Relaxed structures from a DFT study of CHOH adsorbed on Rh(111) precovered with 1.9 acac per nm²

They can include metastable forms and reference structures, such as a clean host or a free molecule. Learned potentials proposed many of the starting structures, and made any amorphous part.

A slab (C16H23O7Rh100), relaxed in rev-vdW-DF2 with the first 50 atoms held:
146
Lattice="13.4753 0 0 -6.7377 11.67 0 0 0 25" pbc="T T F"
Rh 0 1.556 6
Rh 2.695 1.556 6
Rh 5.39 1.556 6
Rh 8.085 1.556 6
Rh 10.78 1.556 6
Rh -1.347 3.89 6
Rh 1.348 3.89 6
Rh 4.043 3.89 6
Rh 6.738 3.89 6
Rh 9.433 3.89 6
Rh -2.695 6.224 6
Rh 0 6.224 6
Rh 2.695 6.224 6
Rh 5.39 6.224 6
Rh 8.085 6.224 6
Rh -4.043 8.558 6
Rh -1.347 8.558 6
Rh 1.348 8.558 6
Rh 4.043 8.558 6
Rh 6.738 8.558 6
Rh -5.39 10.892 6
Rh -2.695 10.892 6
Rh 0 10.892 6
Rh 2.695 10.892 6
Rh 5.39 10.892 6
Rh 1.348 0.778 8.2
Rh 4.043 0.778 8.2
Rh 6.738 0.778 8.2
Rh 9.433 0.778 8.2
Rh 12.128 0.778 8.2
Rh 0 3.112 8.2
Rh 2.695 3.112 8.2
Rh 5.39 3.112 8.2
Rh 8.085 3.112 8.2
Rh 10.78 3.112 8.2
Rh -1.347 5.446 8.2
Rh 1.348 5.446 8.2
Rh 4.043 5.446 8.2
Rh 6.738 5.446 8.2
Rh 9.433 5.446 8.2
Rh -2.695 7.78 8.2
Rh 0 7.78 8.2
Rh 2.695 7.78 8.2
Rh 5.39 7.78 8.2
Rh 8.085 7.78 8.2
Rh -4.043 10.114 8.2
Rh -1.347 10.114 8.2
Rh 1.348 10.114 8.2
Rh 4.043 10.114 8.2
Rh 6.738 10.114 8.2
Rh -0.004 4.669 10.349
Rh 8.082 4.664 10.348
Rh 6.733 7.003 10.344
Rh -5.39 9.335 10.35
Rh -4.042 11.668 10.349
Rh 5.378 0.006 10.42
Rh 8.086 0.005 10.415
Rh -1.338 2.324 10.363
Rh 1.339 2.328 10.379
Rh 4.048 2.332 10.371
Rh 6.737 2.326 10.356
Rh 9.446 2.324 10.367
Rh 2.706 4.659 10.375
Rh 5.371 4.656 10.357
Rh 10.751 4.662 10.42
Rh -4.026 6.991 10.359
Rh -1.357 7.007 10.38
Rh 1.349 7.005 10.359
Rh 4.032 7.005 10.352
Rh -2.687 9.333 10.359
Rh -0.007 9.323 10.432
Rh 2.699 9.345 10.367
Rh 5.397 9.357 10.353
Rh -6.726 11.659 10.431
Rh 4.057 11.665 10.371
Rh 8.127 1.536 12.54
Rh 2.686 1.586 12.498
Rh -1.326 3.912 12.508
Rh 1.353 3.93 12.516
Rh 6.735 3.928 12.535
Rh 0.004 6.208 12.51
Rh 5.432 6.22 12.499
Rh 8.072 6.244 12.504
Rh -4.073 8.534 12.536
Rh 6.719 8.554 12.507
Rh -0.028 10.903 12.526
Rh 0.033 1.563 12.588
Rh 10.829 1.571 12.59
Rh 4.049 3.926 12.575
Rh 9.402 3.869 12.592
Rh -2.726 6.209 12.596
Rh 2.681 6.251 12.642
Rh 4.072 8.497 12.589
Rh 1.309 8.569 12.574
Rh -5.371 10.876 12.593
Rh 2.678 10.87 12.556
Rh -2.71 10.95 12.553
Rh 5.398 1.591 12.717
Rh -1.379 8.552 12.722
Rh 5.344 10.854 12.66
C 3.191 7.506 14.125
O 8.391 2.775 14.272
O -3.922 10.543 14.27
C 7.124 3.303 14.491
C -3.731 9.186 14.492
O 4.175 3.651 14.614
O -2.538 6.463 14.628
O 3.138 10.68 14.557
C 4.402 11.213 14.621
C 11.015 1.037 14.661
O -0.133 1.61 14.678
C 6.108 2.215 14.666
O 2.162 8.322 14.657
C -2.28 8.859 14.669
H 2.586 9.255 14.812
C 12.113 1.924 14.922
C 4.711 2.481 14.868
H 3.811 7.066 14.929
C -1.807 7.522 14.89
H 6.5 1.306 15.144
H 10.051 1.369 15.071
H -1.691 9.656 15.145
H 7.891 5.186 15.215
H 7.734 8.828 15.197
H 2.84 1.483 15.284
H -0.98 4.022 15.251
H 0.034 6.476 15.306
H 5.343 9.45 15.449
C 7.128 4.441 15.49
H 6.143 4.923 15.535
C -4.706 8.605 15.494
H 10.81 3.519 15.624
H 8.899 7.518 15.573
C 5.3 10.533 15.637
H 6.315 10.95 15.61
H 4.289 0.534 15.743
C 3.864 1.544 15.687
C -1.611 3.215 15.656
C -0.592 7.273 15.74
H 0.022 8.17 15.87
H 7.378 4.042 16.492
H -4.521 9.064 16.485
H 4.875 10.697 16.646
H 3.789 1.964 16.706
H -1.311 3.063 16.709
H -0.942 6.921 16.727

A slab (C16H23O7Rh100), relaxed in rev-vdW-DF2 with the first 50 atoms held:
146
Lattice="13.4753 0 0 -6.7377 11.67 0 0 0 25" pbc="T T F"
Rh 0 1.556 6
Rh 2.695 1.556 6
Rh 5.39 1.556 6
Rh 8.085 1.556 6
Rh 10.78 1.556 6
Rh -1.347 3.89 6
Rh 1.348 3.89 6
Rh 4.043 3.89 6
Rh 6.738 3.89 6
Rh 9.433 3.89 6
Rh -2.695 6.224 6
Rh 0 6.224 6
Rh 2.695 6.224 6
Rh 5.39 6.224 6
Rh 8.085 6.224 6
Rh -4.043 8.558 6
Rh -1.347 8.558 6
Rh 1.348 8.558 6
Rh 4.043 8.558 6
Rh 6.738 8.558 6
Rh -5.39 10.892 6
Rh -2.695 10.892 6
Rh 0 10.892 6
Rh 2.695 10.892 6
Rh 5.39 10.892 6
Rh 1.348 0.778 8.2
Rh 4.043 0.778 8.2
Rh 6.738 0.778 8.2
Rh 9.433 0.778 8.2
Rh 12.128 0.778 8.2
Rh 0 3.112 8.2
Rh 2.695 3.112 8.2
Rh 5.39 3.112 8.2
Rh 8.085 3.112 8.2
Rh 10.78 3.112 8.2
Rh -1.347 5.446 8.2
Rh 1.348 5.446 8.2
Rh 4.043 5.446 8.2
Rh 6.738 5.446 8.2
Rh 9.433 5.446 8.2
Rh -2.695 7.78 8.2
Rh 0 7.78 8.2
Rh 2.695 7.78 8.2
Rh 5.39 7.78 8.2
Rh 8.085 7.78 8.2
Rh -4.043 10.114 8.2
Rh -1.347 10.114 8.2
Rh 1.348 10.114 8.2
Rh 4.043 10.114 8.2
Rh 6.738 10.114 8.2
Rh 0 4.67 10.347
Rh 1.352 7.004 10.349
Rh 6.742 6.998 10.348
Rh -5.388 9.336 10.347
Rh 2.688 9.337 10.338
Rh 0.023 0.001 10.417
Rh 10.792 0.003 10.357
Rh 1.338 2.326 10.375
Rh 4.048 2.334 10.369
Rh 6.728 2.309 10.365
Rh 9.447 2.317 10.382
Rh 12.127 2.325 10.365
Rh -2.697 4.68 10.376
Rh 2.72 4.653 10.383
Rh 5.394 4.66 10.356
Rh 8.082 4.654 10.351
Rh -1.358 7.011 10.376
Rh 4.062 7.013 10.412
Rh 9.423 6.973 10.403
Rh -2.69 9.332 10.354
Rh -0.026 9.335 10.408
Rh 5.394 9.349 10.359
Rh -4.033 11.668 10.356
Rh -1.347 11.658 10.432
Rh 1.35 11.656 10.391
Rh 2.677 1.592 12.496
Rh 8.099 1.57 12.516
Rh -1.338 3.916 12.503
Rh 1.344 3.913 12.517
Rh 9.429 3.882 12.507
Rh 0.022 6.215 12.505
Rh 2.686 6.224 12.521
Rh -4.064 8.548 12.527
Rh 1.329 8.528 12.506
Rh 6.728 8.591 12.493
Rh -2.714 10.939 12.545
Rh 2.681 10.862 12.501
Rh 0.01 1.569 12.589
Rh 5.402 1.579 12.578
Rh 6.754 3.878 12.551
Rh -2.722 6.208 12.591
Rh 8.043 6.221 12.588
Rh 5.387 6.303 12.555
Rh 4.005 8.57 12.56
Rh -5.365 10.887 12.596
Rh 5.384 10.885 12.599
Rh 10.784 1.578 12.679
Rh 4.048 3.908 12.708
Rh -1.366 8.55 12.719
Rh 0.029 10.886 12.773
O 6.582 5.919 14.272
O -3.922 10.53 14.284
O 3.403 10.214 14.379
C 6.373 4.563 14.498
C -3.723 9.171 14.495
C 4.549 11 14.541
O -0.304 1.642 14.627
O 5.122 1.865 14.597
O -2.479 6.453 14.615
C 0.204 11.14 14.637
C 10.924 0.777 14.672
C 4.915 4.265 14.656
C -2.272 8.856 14.67
C 4.38 2.942 14.806
C -1.758 7.531 14.849
C 11.893 1.818 14.857
H 9.947 0.96 15.14
H -1.506 3.966 15.146
H 4.335 5.08 15.111
H 2.021 10.526 15.058
H 2.538 1.861 15.154
H 0.09 6.481 15.218
H 7.742 8.735 15.16
H -1.703 9.654 15.162
H -0.654 11.61 15.157
H 8.367 4.263 15.256
H 5.644 9.348 15.379
C 7.335 3.983 15.514
C -4.696 8.554 15.475
O 1.148 10.859 15.494
C 3.103 2.71 15.575
H 7.246 2.889 15.553
C 11.527 3.069 15.614
H 2.459 3.599 15.586
H 8.943 7.471 15.55
C 5.489 10.419 15.576
H 6.453 10.944 15.573
H 10.441 3.207 15.688
C -0.501 7.305 15.652
H 0.125 8.205 15.713
H 7.101 4.397 16.513
H -4.548 9.018 16.469
H 3.368 2.442 16.614
H -1.524 2.986 16.63
H 5.03 10.521 16.578
H -0.795 7.002 16.673

A slab (C16H23O7Rh100), relaxed in rev-vdW-DF2 with the first 50 atoms held:
146
Lattice="13.4753 0 0 -6.7377 11.67 0 0 0 25" pbc="T T F"
Rh 0 1.556 6
Rh 2.695 1.556 6
Rh 5.39 1.556 6
Rh 8.085 1.556 6
Rh 10.78 1.556 6
Rh -1.347 3.89 6
Rh 1.348 3.89 6
Rh 4.043 3.89 6
Rh 6.738 3.89 6
Rh 9.433 3.89 6
Rh -2.695 6.224 6
Rh 0 6.224 6
Rh 2.695 6.224 6
Rh 5.39 6.224 6
Rh 8.085 6.224 6
Rh -4.043 8.558 6
Rh -1.347 8.558 6
Rh 1.348 8.558 6
Rh 4.043 8.558 6
Rh 6.738 8.558 6
Rh -5.39 10.892 6
Rh -2.695 10.892 6
Rh 0 10.892 6
Rh 2.695 10.892 6
Rh 5.39 10.892 6
Rh 1.348 0.778 8.2
Rh 4.043 0.778 8.2
Rh 6.738 0.778 8.2
Rh 9.433 0.778 8.2
Rh 12.128 0.778 8.2
Rh 0 3.112 8.2
Rh 2.695 3.112 8.2
Rh 5.39 3.112 8.2
Rh 8.085 3.112 8.2
Rh 10.78 3.112 8.2
Rh -1.347 5.446 8.2
Rh 1.348 5.446 8.2
Rh 4.043 5.446 8.2
Rh 6.738 5.446 8.2
Rh 9.433 5.446 8.2
Rh -2.695 7.78 8.2
Rh 0 7.78 8.2
Rh 2.695 7.78 8.2
Rh 5.39 7.78 8.2
Rh 8.085 7.78 8.2
Rh -4.043 10.114 8.2
Rh -1.347 10.114 8.2
Rh 1.348 10.114 8.2
Rh 4.043 10.114 8.2
Rh 6.738 10.114 8.2
Rh 2.703 0.001 10.348
Rh 10.793 0.003 10.348
Rh -0.005 4.671 10.347
Rh 1.35 7.003 10.347
Rh 6.746 6.995 10.345
Rh -5.382 9.334 10.347
Rh 2.693 9.334 10.337
Rh 0.029 0.007 10.404
Rh 5.385 0.004 10.415
Rh 1.334 2.332 10.372
Rh 4.042 2.348 10.356
Rh 6.733 2.307 10.386
Rh 9.445 2.312 10.401
Rh 12.121 2.327 10.369
Rh 8.083 4.645 10.359
Rh 2.719 4.661 10.381
Rh 5.395 4.666 10.363
Rh 10.77 4.674 10.39
Rh -1.36 7.008 10.372
Rh 4.061 7.026 10.424
Rh 9.425 6.969 10.409
Rh -2.691 9.331 10.351
Rh -0.023 9.33 10.394
Rh 5.401 9.345 10.351
Rh 1.349 11.662 10.404
Rh 2.667 1.599 12.486
Rh 5.346 1.6 12.549
Rh -1.346 3.912 12.508
Rh 1.336 3.923 12.513
Rh 9.414 3.857 12.529
Rh 0.017 6.217 12.502
Rh 2.68 6.238 12.52
Rh -4.055 8.548 12.537
Rh 1.325 8.536 12.506
Rh 6.746 8.586 12.488
Rh 2.693 10.845 12.48
Rh -2.71 10.946 12.541
Rh 5.429 10.887 12.543
Rh 0.011 1.574 12.584
Rh 6.75 3.881 12.571
Rh -2.72 6.21 12.604
Rh 8.05 6.216 12.591
Rh 5.391 6.318 12.551
Rh 4.021 8.589 12.607
Rh -5.355 10.89 12.592
Rh -0.006 10.899 12.64
Rh 8.072 1.526 12.688
Rh 10.79 1.554 12.695
Rh 4.032 3.939 12.712
Rh -1.355 8.565 12.694
C 7.554 0.206 14.263
O 6.6 5.946 14.262
O 3.588 10.051 14.264
O -3.905 10.548 14.277
C 6.369 4.593 14.511
C -3.67 9.198 14.499
C 4.669 10.897 14.497
O -0.302 1.631 14.614
O 4.904 1.914 14.554
O -2.397 6.508 14.614
H 1.678 11.291 14.629
C 10.97 0.653 14.653
C 4.901 4.343 14.657
C -2.209 8.917 14.652
C 11.885 1.74 14.845
C 4.252 3.071 14.762
C -1.676 7.596 14.819
H 9.995 0.782 15.14
H 6.063 1.142 15.132
H 2.344 2.121 15.138
H 4.353 5.191 15.091
H -1.633 9.736 15.106
H -1.61 3.88 15.19
H 0.175 6.551 15.19
H 7.821 8.687 15.191
H 8.343 4.326 15.318
H 5.818 9.285 15.327
O 6.874 0.575 15.357
C 2.974 2.927 15.549
C -4.609 8.561 15.499
C 5.619 10.346 15.534
H 6.562 10.909 15.548
C 11.461 2.954 15.633
H 2.394 3.86 15.563
C 7.307 4.05 15.567
C -0.404 7.393 15.605
H 9.081 7.489 15.594
H 0.224 8.294 15.615
H 7.239 2.959 15.656
H 10.369 3.039 15.704
H 7.052 4.505 16.543
H -4.472 9.052 16.481
H 5.144 10.417 16.531
H 3.23 2.648 16.588
H -1.592 2.865 16.65
H -0.678 7.131 16.643
